Simulation summary

Formula & Symmetry & System & Method & Heat-carrier mean free path (median) [nm] & Thermal-conductivity-weighted median phonon group velocity [km s⁻¹] & Thermal-conductivity-weighted median phonon lifetime [ps] \\
\hline
KErO2 & #166 & for T = 600 K & r²SCAN & 15 & 3.0 & 4.2 \\
Rb2PtC2 & P-3m1 & at 600 K & r²SCAN & 7.4 & 6.0 & 1.2 \\
Ca2CrN3 & #2 & for T = 600 K & r²SCAN & 9.8 & 3.8 & 2.3 \\
BaSrMgSe3 & #62 & for T = 600 K & r2SCAN+rVV10 & 8.8 & 1.9 & 4.4 \\
CrWF6 & #148 & for T = 300 K & r2SCAN+U & 35 & 3.4 & 10 \\
Ge(SeO3)2 & P21/c & at 600 K & r²SCAN & 26 & 2.8 & 8.3 \\
Ca3BN3 & #123 & for T = 300 K & r²SCAN & 19 & 3.6 & 5.8 \\
hexagonal Ge2Sb2Te5 & P-3m1 & at 300 K & r2SCAN+rVV10 & 8.6 & 1.3 & 7.4 \\
MgBe2N2 & #164 & for T = 600 K & r²SCAN & 9.0 & 6.3 & 1.5 \\
Ni2Mn3O8 & #12 & for T = 600 K & r2SCAN+U & 42 & 4.0 & 9.4 \\
CdAl2SeS3 & #1 & for T = 300 K & r²SCAN & 150 & 2.6 & 52 \\
pyroxene CaZnGe2O6 & - & for T = 600 K & r²SCAN & 9.1 & 3.1 & 2.8 \\
BaNi2Sn2O7 & #139 & for T = 300 K & r2SCAN+U & 16 & 2.9 & 6.8 \\
BaLa2CoS5 & #140 & for T = 300 K & r²SCAN & 18 & 2.4 & 7.1 \\
rhombohedral AlF3 & - & for T = 600 K & r²SCAN & 4.5 & 3.5 & 1.6 \\
PbCuP2O7 & #14 & for T = 300 K & r²SCAN & 15 & 1.9 & 7.3 \\
Rb5LiNiSi2O8 & #15 & for T = 300 K & r2SCAN+U & 2.2 & 1.8 & 1.3 \\
Cu2InAlSe4 & #82 & for T = 300 K & r²SCAN & 160 & 2.2 & 69 \\
ZnCo4O8 & #12 & for T = 600 K & r2SCAN+U & 3.9 & 4.0 & 1.1 \\
stillwellite-type PrGeBO5 & #144 & for T = 600 K & r²SCAN & 12 & 3.2 & 3.9 \\
TbOCl & P4/nmm & at 300 K & r²SCAN & 11 & 2.5 & 4.7 \\
ilmenite CdTiO3 & - & for T = 300 K & r²SCAN & 55 & 3.3 & 15 \\
Nd2SnS5 & #55 & for T = 600 K & r²SCAN & 6.1 & 2.2 & 2.8 \\
AgAuGa2O4 & P-6m2 & at 300 K & r²SCAN & 49 & 2.9 & 18 \\
Ca2FeNbO6 & P21/c & at 600 K & r2SCAN+U & 11 & 3.7 & 2.4 \\
Ge3O4 & #55 & for T = 600 K & r²SCAN & 15 & 2.9 & 5.2 \\
SrYAgTe2S & Cmcm & at 300 K & r2SCAN+rVV10 & 24 & 2.0 & 12 \\
SrMg2P2 & #164 & for T = 300 K & r²SCAN & 51 & 3.4 & 14 \\
Y2Cu(SO4)2(TeO3)2 & #2 & for T = 300 K & r²SCAN & 18 & 2.5 & 6.1 \\
MnPt3Se8 & #166 & for T = 600 K & r2SCAN+rVV10 & 71 & 2.2 & 22 \\
InAl3(BO3)4 & #155 & for T = 300 K & r²SCAN & 29 & 4.2 & 7.3 \\
Ga2SbP & I-42d & at 600 K & r²SCAN & 140 & 2.4 & 53 \\